gaseous IrI, name: iridium monoiodide by ωB97M-V//ωB97X-D3(BJ) (remark: not checked against measurements; a ground state's spin is unsure; probably a little low, as the bonds to iodine come out too short) => anion VDE 2.01 eV
gaseous RuHF3, name: trifluorohydridoruthenium by PBE0-D3(BJ)//ωB97X-D3(BJ) (remark: not checked against measurements) => anion VDE 3.91 eV
gaseous RuOBr2, name: dibromooxoruthenium by B2GP-PLYP-D3(BJ)//ωB97X-D3(BJ) (remark: not checked against measurements) => anion VDE 3.05 eV
gaseous GeMe2I2, name: diiododimethylgermane by r2SCAN-D4//ωB97X-D3(BJ) (remark: not checked against measurements; probably a little low, as the bonds to iodine come out too short) => anion VDE 2.51 eV
gaseous Cu(acac)(NCMe), name: (acetonitrile)(acetylacetonato)copper by r2SCAN-D4//ωB97X-D3(BJ) (remark: not checked against measurements; the ion is at best metastable) => anion VDE 1.06 eV
gaseous Ta(O)H(OiPr)2, name: hydridodiisopropoxooxotantalum by PBE0-D3(BJ)//ωB97X-D3(BJ) (remark: not checked against measurements; the ion is at best metastable) => anion VDE 0.87 eV
gaseous BCl2(NMe2), name: dichloro(dimethylamino)borane by CCSD(T)//ωB97X-D3(BJ) (remark: not checked against measurements; the ion is at best metastable) => anion VDE 0.64 eV
gaseous Fe(CO)4(SMe2), name: tetracarbonyl(dimethyl sulfide)iron by PBE0-D3(BJ)//ωB97X-D3(BJ) (remark: not checked against measurements) => vertical detachment energy of the anion (weakly bound fragments) 3.07 eV
gaseous SH(OiPr), name: hydrido(isopropoxo)sulfur by ωB97M-V//ωB97X-D3(BJ) (remark: not checked against measurements; spin-contaminated) => anion VDE 2.38 eV
gaseous Mo(NtBu)2, name: bis(tert-butylimido)molybdenum by PBE0-D3(BJ)//ωB97X-D3(BJ) (remark: not checked against measurements) => anion VDE 1.75 eV
gaseous Fe(allyl), name: (allyl)iron by B2GP-PLYP-D3(BJ)//ωB97X-D3(BJ) (remark: not checked against measurements; an electronic state is unsure) => anion VDE 0.69 eV
gaseous Sc(OMe), name: methoxoscandium by ωB97M-V//ωB97X-D3(BJ) (remark: not checked against measurements; spin-contaminated) => anion VDE 0.60 eV
gaseous La(CF3)2, name: bis(trifluoromethyl)lanthanum by r2SCAN-D4//ωB97X-D3(BJ) (remark: not checked against measurements) => vertical detachment energy of the rearranged negative ion 1.44 eV
gaseous HfH(NMe2), name: (dimethylamido)hydridohafnium by PBE0-D3(BJ)//ωB97X-D3(BJ) (remark: not checked against measurements) => anion VDE 0.32 eV
gaseous CoMe, name: methylcobalt by B2GP-PLYP-D3(BJ)//ωB97X-D3(BJ) (remark: not checked against measurements; a ground state's spin is unsure; spin-contaminated; an electronic state is unsure) => anion VDE 0.80 eV
gaseous Mo(CO)(PH3), name: carbonyl(phosphine)molybdenum by ωB97M-V//ωB97X-D3(BJ) (remark: not checked against measurements) => vertical detachment energy of the rearranged negative ion 2.01 eV